DFT results

RuInI6 in C2
functional: MACE-MPA-0+D3(BJ) (machine-learned potential)
arithmetic mean of the Voigt and Reuss shear moduli: 7.90 GPa
modulus of elasticity (Hill average): 19.60 GPa
Hill-averaged Poisson ratio: 0.241